DFT results

At the r²SCAN+D3(BJ) level, a nanosheet of HfTaS2Se2 in C2/m, monoclinic (1-layer-thick film) shows an average distance from each atom to its closest neighbor of 2.532 Å, an out-of-plane distance between the outermost atoms of 3.303 Å, a cell length a of 3.545 Å and a length of lattice vector b of 6.166 Å.

At the DFT-PBEsol level, a (010) slab of barium silver telluride BaAg2Te2 in Pnma, orthorhombic (4.6 Å thick layer) shows an average distance from each atom to its closest neighbor of 2.834 Å, a separation of the film's two opposite outermost atomic planes of 3.264 Å and a shortest interatomic distance d_min of 2.714 Å.

At the DFT-PBEsol level, a (001)-oriented film of nickel gallium oxide NiGaO3 (thickness ≈ 9 Å, indexed as {0001} in the underlying hexagonal cell, In substituted for the outermost Ga) shows an average distance from each atom to its closest neighbor of 1.893 Å, an out-of-plane distance between the outermost atoms of 7.201 Å and a minimum distance d_min from a substitution site to any atom in the rest of the slab of 2.010 Å.

At the DFT-PBEsol level, a (0001)-oriented film of iron (≈8 Å thick, Fe → Ag substitution at the outermost Fe sites) (remark: doubtful) shows an average distance from each atom to its closest neighbor of 2.359 Å.

At the r²SCAN+D3(BJ) level, a nanosheet of RhTeBr in P3m1, trigonal (4 layers thick) shows an average distance from each atom to its closest neighbor of 2.598 Å, an out-of-plane distance between the outermost atoms of 21.73 Å and an average interlayer distance d of 6.263 Å.

According to DFT (r2SCAN), a (11-20) slab of In2TeSe in R-3m, rhombohedral (6.4 Å thick layer) has an average distance from each atom to its closest neighbor of 2.899 Å, a separation of the film's two opposite outermost atomic planes of 4.186 Å and a shortest interatomic distance d_min of 2.810 Å.

According to DFT-PBEsol, a (101) film of Ir3Si (about 11 Å thick, with Ru for the outermost Ir) has an average distance from each atom to its closest neighbor of 2.438 Å, an out-of-plane distance between the outermost atoms of 9.011 Å and a minimum distance d_min from a substitution site to any atom in the rest of the slab of 2.409 Å.

According to DFT (r2SCAN), a (010) slab of monoclinic ferric arsenate (12.2 Å thick layer) (remark: not the ground state) has an average distance from each atom to its closest neighbor of 1.732 Å, a separation of the film's two opposite outermost atomic planes of 11.05 Å and a shortest interatomic distance d_min of 1.672 Å.